GGA-PBEsol predicts that Cl_Si at the (114)[1-10] symmetric tilt grain boundary in C11b WSi2 (1 solute atom per 0.82 nm²) (remark: not checked against measurements) has a segregation energy from a substitutional site in bulk WSi2 (negative if bound) (most stable site) of -1.73 eV.